DFT results

| compound | space group | method | lowest zone-centre optic mode frequency (negative when imaginary) [1/cm] |
|---|---|---|---|
| Ta3Al5 | Pmmm | PET-OMAD-S (machine-learned potential) | 109.1 |